Calculated properties

## K2BaTa3O9 (space group P-3m1), Nb substituting for Ta (site 2 of 2), 1 in 6
DFT-HSE06 results
remark: doubtful: it includes the strain energy of another functional's geometry
substitution energy E_sub: 0.44 eV

## Ni4Pt4Cu (space group No. 139)
DFT-r2SCAN results
remark: doubtful
DOS within ~0.4 eV of EF: 1.046 states/eV per atom

## rock-salt InP (space group Fm-3m), Si substituting for In, 1 in 16
MACE-MPA-0 (machine-learned potential) results
substitution energy E_sub: 0.00 eV

## MnAl6Si2 (space group No. 189), (10-10) surface, 11.8 Å thick
HSE12s results
computed bandgap energy: 0.00 eV

## Hf5Fe4Pd (space group No. 123), (110) surface, 8.7 Å thick
DFT-PBEsol results
E_vac − EF: 4.30 eV

## Mg5Rh6Bi (space group Cmmm)
DFT-r2SCAN results
volume per atom: 15.3 A^3/atom

## Ba2HgAsBi (space group No. 36), (100) surface, 4.8 Å thick
HSE12 results
IP: 2.82 eV

## TaMo3Se7Te (space group No. 156)
r2SCAN+rVV10 results
unit-cell parameter a: 3.372 Å
unit-cell edge length c: 26.26 Å

## RhAsS (space group No. 29), (010) surface, 11.5 Å thick
HISS results
remark: doubtful: it includes the strain energy of another functional's geometry
surface energy per unit area: 1.69 J/m2

## YAgS2 (space group No. 156), (11-20) surface, 4.0 Å thick
HSE06+BSE results
electron–hole binding energy of the lowest direct excitonic state: 1.335 eV
first bright exciton energy EX: 2.142 eV

## CdHgOSe (space group No. 29), Au-for-Hg substitution, 1-in-8 replacement
DFT-PBEsol results
DOS within ~0.4 eV of EF: 0.165 states/eV per atom

## InGaN2 (space group Cc)
DFT-r2SCAN results
unit-cell parameter a: 6.763 Å
b: 11.63 Å
unit-cell edge length c: 5.429 Å